the aqueous cleavage of the Si-O bond of Si(OH)3-OAs(OH)2 (a cluster model of arsenic-doped oxide) by H3PO4 with H3O⁺, 3 further explicit waters, etchant at 1 mol/L, its parts already together, associative path by ωB97M-V/C-PCM//B3LYP-D4 (remark: this method missed its lab check; the change with temperature is unreliable) -> decadic logarithm of the Eyring–Polanyi rate per bond in s⁻¹ at 80 °C with the pre-formed etchant complex at 1 mol dm⁻³ 0.8, decadic logarithm of the Eyring–Polanyi rate per bond in s⁻¹ at 160 °C with the pre-formed etchant complex at 1 mol dm⁻³ 1.0
aqueous cleavage of the Ti-N bond of Ti(OOH)(OH)2-NHTi(OH)3 (a cluster model of titanium nitride in peroxide) by HCl, extra explicit H2O: 3, etchant: 1 mol/L, preassociated, pathway: metal binds incoming ligand first by r2SCAN-D4/SMD//B3LYP-D4 (remark: this method missed its lab check; the change with temperature is unreliable; rough, as its top isn't a saddle; the metal has fewer neighbors than in many solids, so may react far more easily than its film; the metal may hold too few waters; ωB97M-V's barriers on metals are below measured ones; forms with a further bridge, which can be much lower, were left out) -> decadic logarithm of the Eyring–Polanyi rate per bond in s⁻¹ at 80 °C with the pre-formed etchant complex at 1 mol dm⁻³ 3.5
reaction in which peracetic acid oxidizes the Ge–Sn bond of the GeSn model cluster GeH2(OH)–SnH3 in water, oxidation by a one-step mechanism, 1 mol dm⁻³ etchant, 3 explicit water molecules added by ωB97M-V/C-PCM//B3LYP-D4 (remark: this method missed its lab check; the change with temperature is unreliable) -> log10 k (Eyring, per bond, k in s⁻¹, 80 °C, 1 M etchant) -6.8
aqueous cleavage of the Si-N bond of SiCl(OH)2-NHSiH3 (a cluster model of nitride with leftover Cl) by H2F3⁻, 1 M etchant, 3 more waters treated explicitly, associative channel by LC-ωPBE-D3(BJ)/SMD//B3LYP-D4 (remark: this method missed its lab check; the change with temperature is unreliable; ωB97M-V's Si-N barriers are far below those from measured etch rates) -> log10 k (Eyring, per bond, k in s⁻¹, 80 °C, 1 M etchant) 5.1
Sc-N bond breaking by acid hydrolysis (H3O⁺, aqueous) in the ScF2(H2O)-NHSc(OH)2(H2O) cluster model of ScN, 3 extra explicit H2O, [etchant] = 1 M, hydrolysis pathway by r2SCAN-D4/SMD//B3LYP-D4 (remark: this method missed its lab check; the change with temperature is unreliable; the metal has fewer neighbors than in many solids, so may react far more easily than its film; the metal may hold too few waters; ωB97M-V's barriers on metals are below measured ones; forms with a further bridge, which can be much lower, were left out) -> log10 k (Eyring, per bond, k in s⁻¹, 80 °C, 1 M etchant) 5.6, log10 k (Eyring, per bond, k in s⁻¹, 160 °C, 1 M etchant) 6.7
Si-O bond breaking by H2PO4⁻(aq) in SiO2 modeled as a Si(OSiH3)2(OH)-OH cluster, 1 M etchant, 3 more waters treated explicitly, associative channel by ωB97M-V/C-PCM//B3LYP-D4 (remark: this method missed its lab check; the change with temperature is unreliable) -> log10 k (Eyring, per bond, k in s⁻¹, 80 °C, 1 M etchant) 4.8, log10 k (Eyring, per bond, k in s⁻¹, 160 °C, 1 M etchant) 4.3
aqueous cleavage of the Si-N bond of SiCl(OH)2-NHSiH3 (a cluster model of nitride with leftover Cl) by H3PO4 with H3O⁺, extra explicit H2O: 3, etchant: 1 mol/L, preassociated, mechanism: associative by PBE0-D3(BJ)/SMD//B3LYP-D4 (remark: this method missed its lab check; the change with temperature is unreliable; ωB97M-V's Si-N barriers are far below those from measured etch rates) -> decadic logarithm of the Eyring–Polanyi rate per bond in s⁻¹ at 80 °C with the pre-formed etchant complex at 1 mol dm⁻³ 5.7, decadic logarithm of the Eyring–Polanyi rate per bond in s⁻¹ at 160 °C with the pre-formed etchant complex at 1 mol dm⁻³ 5.0
Si-Ge bond breaking by OH⁻(aq) in SiGe modeled as a Si(GeH3)(OH)2-GeH3 cluster, 1 M etchant, 6 more waters treated explicitly, associative channel by LC-ωPBE-D3(BJ)/SMD//B3LYP-D4 (remark: this method missed its lab check; the change with temperature is unreliable; ωB97M-V's barriers for Ge and SiGe are far above those from measured etch rates) -> log10 k (Eyring, per bond, k in s⁻¹, 80 °C, 1 M etchant) 4.4
water attack on cluster-modeled Ta2O5 (TaO(OH)2-OTaO(OH)2) with Ta-O bond rupture in aqueous solution, pure-water hydrolysis, 3 explicit water molecules added by PBE0-D3(BJ)/SMD//B3LYP-D4 (remark: this method missed its lab check; the change with temperature is unreliable; the metal has fewer neighbors than in many solids, so may react far more easily than its film; the metal may hold too few waters; ωB97M-V's barriers on metals are below measured ones; forms with a further bridge, which can be much lower, were left out) -> log10(k_Eyring/s⁻¹) per bond at 80 °C in pure water 5.0, log10(k_Eyring/s⁻¹) per bond at 160 °C in pure water 6.4
HF-mediated In–N bond scission in the InN model cluster In(OH)F(H2O)-NHIn(OH)2(H2O) in water, extra explicit waters: 3, etchant: 1 M, path: new group binds to the metal first by ωB97M-V/C-PCM//B3LYP-D4 (remark: this method missed its lab check; the change with temperature is unreliable; the metal has fewer neighbors than in many solids, so may react far more easily than its film; the metal may hold too few waters; ωB97M-V's barriers on metals are below measured ones; forms with a further bridge, which can be much lower, were left out) -> log10 k (Eyring, per bond, k in s⁻¹, 80 °C, 1 M etchant) 2.1
Mo-O bond breaking by H2PO4⁻(aq) in MoO3 modeled as a MoO2(OH)-OMoO2OH cluster, extra explicit waters: 3, etchant: 1 M, path: new group binds to the metal first by r2SCAN-D4/SMD//B3LYP-D4 (remark: this method missed its lab check; the change with temperature is unreliable; the metal has fewer neighbors than in many solids, so may react far more easily than its film; the metal may hold too few waters; ωB97M-V's barriers on metals are below measured ones; forms with a further bridge, which can be much lower, were left out) -> log10 k (Eyring, per bond, k in s⁻¹, 80 °C, 1 M etchant) 7.3, log10 k (Eyring, per bond, k in s⁻¹, 160 °C, 1 M etchant) 8.3
the aqueous cleavage of the W-O bond of WO2(OH)-OWO2OH (a cluster model of WO3) by oxalic acid, 3 further explicit waters, etchant at 1 mol/L, a path on which the metal first binds the new group by r2SCAN-D4/SMD//B3LYP-D4 (remark: this method missed its lab check; the change with temperature is unreliable; the metal has fewer neighbors than in many solids, so may react far more easily than its film; the metal may hold too few waters; ωB97M-V's barriers on metals are below measured ones; forms with a further bridge, which can be much lower, were left out) -> log10 k (Eyring, per bond, k in s⁻¹, 80 °C, 1 M etchant) 6.3